Simulation summary

Ge2Si5 (C2/m, no. 12), (001) face, 17.6 Å film, hydrogen-capped by HSE06 -> computed E_gap 1.27 eV
Y6In2N (Fm-3m, no. 225), (111) face, 5.5 Å film by r2SCAN+D3(BJ)-ATM -> computed E_gap 0.00 eV
HfAuCuIn (F-43m, no. 216), (110) face, 4.6 Å film by PBEsol -> computed E_gap 0.00 eV
SiGe (P4122, no. 91) by HSE06 -> computed E_gap 0.97 eV [experimental value: Si0.5Ge0.5 (alloy, amorphous): optical gap 1.43 eV (film, hydrogenated a-Si,Ge:H, about 50 at.% Ge, magnetron sputtered, Tauc plot)]
Ba2MgAl2As4 (C2/m, no. 12), (010) face, 6.1 Å film by r2SCAN+rVV10 (remark: doubtful: the cell's symmetry or starting geometry may have kept it from a lower structure) -> computed E_gap 0.00 eV
Ru2CoNiAl4 (I4/mmm, no. 139), (100) face, 8.3 Å film by r2SCAN -> computed E_gap 0.00 eV
RbAgF2 (R-3m, no. 166) by HSEsol+SOC -> computed E_gap 4.20 eV
InAlN2 (Pna21, no. 33), (010) face, 6.6 Å film by HSEsol -> computed E_gap 2.40 eV [experimental value: Al0.5In0.5N (alloy, wurtzite, P63mc): optical gap 2.56 eV (film, sputtered on sapphire, degenerate n-type 10^20-10^21 cm-3, Burstein-Moss shifted)]
Ta4Se3S3 (Pm, no. 6) by HISS+SOC -> computed E_gap 0.00 eV
Al6AsSb5 (C2, no. 5) by HSE12 -> computed E_gap 1.93 eV
Tl5Br4I (C2/m, no. 12) by HSE06 -> computed E_gap 2.95 eV
Hg2Zn3Se2S2Te (Pm) by HSE06 -> computed E_gap 0.67 eV
12H-CdI2 (P-3m1, no. 164), two-dimensional structure, 1 layer by LDA -> computed E_gap 2.32 eV [experimental value: bulk CdI2 (phase not stated): band gap 3.48 eV]
Pt5AgZn6 (Cmmm, no. 65) by HSE06 -> computed E_gap 0.00 eV
CaPdTeO6 (P312, no. 149) by EV93 -> computed E_gap 2.03 eV
In2BiS (Fddd, no. 70) by HSE06 -> computed E_gap 0.00 eV
TaW2Mo, (010)-cut slab, about 11 Å thick (on the ordered crystal's own axes), with Nb for the outermost Mo by LDA -> computed E_gap 0.00 eV
Ir2ZnGa (P4/mmm, no. 123), (110) face, 8.5 Å film by HSE06 -> computed E_gap 0.00 eV
SrIn2Bi (Pmmn, no. 59), (100) face, 4.9 Å film by HSE06 -> computed E_gap 0.00 eV
CdZn2STe2 (P3m1, no. 156), (11-20) face, 4.2 Å film by PBEsol -> computed E_gap 2.26 eV
Sr4SnP (P4/mmm, no. 123) by r2SCAN+D3(BJ)-ATM+SOC -> computed E_gap 0.00 eV
HfTi2AlN (Cmcm, no. 63), (110) face, 11.9 Å film by HSE06 -> computed E_gap 0.00 eV
MoB, (100) film, about 8 Å thick, with W for the outermost Mo by optB86b-vdW -> computed E_gap 0.00 eV
In2PAs (P-6m2, no. 187), (11-20) face, 9.7 Å film by r2SCAN+rVV10 -> computed E_gap 0.00 eV
TiNi2Sn (Fm-3m), (110) surface, 6.4 Å film by HSE06 -> computed E_gap 0.00 eV [experimental value: bulk TiNi2Sn (Heusler, Fm-3m): band gap 0 eV (a metal, no gap)]
NbPdSi (P-62m, no. 189), (10-10) face, 9.2 Å film by PBEsol -> computed E_gap 0.00 eV
VPdS2 (P-6m2), (11-20) surface, 4.6 Å film by PBEsol -> computed E_gap 0.00 eV
Ag7Mn (P-1, no. 2) by r2SCAN -> computed E_gap 0.00 eV
MoReS3Se (P2/m, no. 10), two-dimensional structure, 2 layers by v2-sregTM -> computed E_gap 0.00 eV
WCuAl (P3112), (0001) surface, 10.6 Å film by HISS -> computed E_gap 0.00 eV
TiPd2In (Fm-3m), (110) surface, 9.0 Å film by HSE06 -> computed E_gap 0.00 eV
LaPdP (P63/mmc, no. 194), (11-20) face, 6.3 Å film by HSE06 -> computed E_gap 0.38 eV